silylation channel of the gas-phase In(CH$_3$)$_3$ + SiHCl$_3$ reaction leading to In(SiCl$_3$)(CH$_3$)$_2$ + CH$_4$ / ωB97X-D3(BJ) / distance between the newly bonded In and Si atoms in the first product 2.55 angstrom / BO_Mayer(In–Si) of the new bond in product 1 0.86 / In Hirshfeld charge (first product) 0.52 e / d(H–C) of the new bond in the second product 1.10 angstrom / H–C Mayer bond order in the second product (new bond) 1.00
gaseous In(SiMe3)Cl2, name: dichloro(trimethylsilyl)indium / ωB97X-D3(BJ) / r(In-Si) 2.536 angstrom / In–Cl interatomic distance (central atom to ligand) 2.331 angstrom / Cl–In–Cl interatomic angle 108 degrees / smallest Cl–In–Si bond angle 125 degrees / widest Cl–In–Si angle 127 degrees